## F⁻ + TaF2(NH2)⁺ ion-pair channel of gas-phase TaF3(NH2) under electron impact
ωB97M-V//ωB97X-D3(BJ) results
remark: not checked against measurements
thermochemical threshold energy at 0 K: 9.59 eV